Calculated properties

r²SCAN+rVV10 run on SrYCuTe₂Se in Cmcm, orthorhombic, at 300 kelvin finished: a-axis lattice thermal conductivity of a single 100 nm grain = 2.0 W m-1 K-1, lattice thermal conductivity along the b axis within a single 100 nm grain = 0.97 W m-1 K-1, grain-interior phonon thermal conductivity parallel to c at 100 nm grain size = 1.4 W m-1 K-1